Computed values

Compound & Symmetry & Case & Functional & Remark & Result \\
\hline
monoclinic Al$_5$N$_4$As & Cm, monoclinic & selenium substituting for nitrogen (site 1 of 2), 1/12 substitution & r²SCAN & - & density of electronic states g(E) within roughly 0.4 eV on either side of the Fermi level 0.097 states/eV per atom \\
trigonal ScPdSi & P31m, trigonal & tantalum substituting for scandium, 1/9 substitution & r²SCAN & - & density of electronic states g(E) within roughly 0.4 eV on either side of the Fermi level 0.483 states/eV per atom \\
B2 CoGa & - & tantalum substituting for gallium, 1/16 substitution & optB88-vdW & - & density of electronic states g(E) within roughly 0.4 eV on either side of the Fermi level 0.583 states/eV per atom; spin polarization ratio near the Fermi energy 15.91 %; total magnetization of the cell 4.018 μB; maximum site-projected spin moment 0.318 μB \\
hexagonal Nb$_3$Te$_4$ & P6$_3$/m, hexagonal & bismuth substituting for niobium, 1/12 substitution & r²SCAN & - & density of electronic states g(E) within roughly 0.4 eV on either side of the Fermi level 0.424 states/eV per atom \\
Ru5Pt7 & Cm & Au substituting for Pt (site 1 of 7), 1 in 21 & r²SCAN+SOC & - & density of electronic states g(E) within roughly 0.4 eV on either side of the Fermi level 0.994 states/eV per atom \\
tetragonal Pd$_6$AgBi & P4/mmm, tetragonal & - & r²SCAN+SOC & - & density of electronic states g(E) within roughly 0.4 eV on either side of the Fermi level 0.730 states/eV per atom \\
orthorhombic TaW$_3$Se$_8$ & Imm2, orthorhombic & neutral tungsten on the selenium site (site 1 of 4), simulation box of 24 atoms & SOGGA & - & density of electronic states g(E) within roughly 0.4 eV on either side of the Fermi level 0.125 states/eV per atom \\
CaBe2Ge2-type CeNi$_2$As$_2$ & - & neutral nickel vacancy (5-fold site), simulation box of 30 atoms & r²SCAN & doubtful: the cell isn't fully relaxed & density of electronic states g(E) within roughly 0.4 eV on either side of the Fermi level 0.875 states/eV per atom; total magnetization of the cell 0.030 μB; maximum site-projected spin moment 0.782 μB \\